Calculated properties

| crystal | space group | system | method | remark | result | experimental value |
|---|---|---|---|---|---|---|
| Heusler Co2GeMn | - | ε_[111] = +1.6%, uniaxial | MACE-MPA-0 (machine-learned potential) | without LO-TO splitting | maximum zone-center phonon frequency (no LO-TO splitting) 232 1/cm | - |
| AsGa6P2Sb3 | P3m1, No. 156 | - | LC-ωPBE | - | calculated VBM–CBM gap 4.40 eV | - |
| CoInSb | F-43m | - | MS1 | - | D(E) averaged from about 0.2 eV below to about 0.2 eV above EF 0.620 states/eV per atom; average electron speed at the Fermi level 5.174 10⁵ m/s | - |
| AsCsF6Rb2 | R3, No. 146 | - | DFT (PBEsol) | - | Debye temperature ΘD from the average sound velocity 179.4 K | - |
| InPdSb | P3m1, No. 156 | - | r2SCAN meta-GGA | - | in-plane ρλ product 8.087 10⁻¹⁶ Ω m²; ρλ product along [001] 15.53 10⁻¹⁶ Ω m² | - |
| eta-AuSn4 | Ccce, No. 68 | (010) in-plane biaxial strain of +0.8% | r²SCAN+SOC | - | D(E) averaged from about 0.2 eV below to about 0.2 eV above EF 0.417 states/eV per atom; E_strain 0.824 meV per atom; avg. in-plane stress (+ = tension) 0.545 GPa | - |
| tungsten trioxide | Pbcm, No. 57 | ε_[100] = +0.75%, uniaxial | HSE06 hybrid DFT | - | calculated VBM–CBM gap 2.62 eV | unstrained WO3 (P21/c): band gap 2.7 eV (indirect) |
| In2ScY2 | Immm, No. 71 | - | SevenNet-l3i5 (machine-learned potential) | doubtful: it relaxed to a cell whose proportions differ from the given one's by over 8% | modulus of rigidity (Hill average) 19.35 GPa; E_Hill 52.34 GPa; Poisson's ratio (Voigt–Reuss–Hill average) 0.352; polycrystalline longitudinal elastic wave velocity vl 3.941 km/s; polycrystalline shear wave velocity 1.882 km/s; Debye temperature ΘD from the average sound velocity 208.8 K | - |
| AlGe2LaTi | I-4m2, No. 119 | - | PET-OMat-S (machine-learned potential) | - | lowest zone-centre optic mode frequency (negative when imaginary) 112.9 1/cm | - |
| Al2Pd | Fm-3m, No. 225 | - | PET-MAD-S 1.6 (machine-learned potential) | - | lowest zone-centre optic mode frequency (negative when imaginary) 233.1 1/cm | - |
| PRbS3 | Immm, No. 71 | - | revPBE0 | - | calculated minimum direct band gap 3.785 eV | - |
| SeSn3Te5 | R3, No. 146 | - | rVV10 | - | volume 31.7 A^3/atom | - |